DFT results

According to PBEsol ΔSCF on r2SCAN geometries, a Hf atom (bonded to 7 O at 2.03 to 2.82 Å; 3.0 Å from the defect's centre; 2.8 Å into the amorphous HfO2 from the electrode's outer plane) at F on N's site (in the electrode's outer plane) in a stack of amorphous HfO2 between TiN(001) electrodes with 5.2 more O per nm² (remark: atoms' shifts narrowly missed their lab check; one small model of the interface; the stack has a lower, rebuilt form; includes a wider rearrangement of the stack; atoms move off their sites; the oxide's binding energies are probably too high) has a Hf 4f BE shift vs. HfF4(g) (solid from EF, gas from E_vac) of -8.53 eV.